First-principles data

Formula; Symmetry; System; Theory; Surface energy γ [J m-2]
Hf3WO8; Cmmm; (010) surface, 6.9 Å film; MACE-MPA-0 (machine-learned potential); 0.8
GaBi (gallium bismuthide); #129; (0 0 1)-oriented surface, 9.4 Å slab; MACE-MPA-0 (machine-learned potential); 0.1